First-principles data

Formula  Symmetry  System  Functional  κL along a in a single 100 nm grain [W m⁻¹ K⁻¹]  Lattice thermal conductivity along the b axis within a single 100 nm grain [W m⁻¹ K⁻¹]  Phonon thermal conductivity in the c direction inside one 100 nm grain [W m⁻¹ K⁻¹]
barium magnesium oxide BaMg2O3  Immm  at 600 K  r2SCAN  4.3  4.6  2.9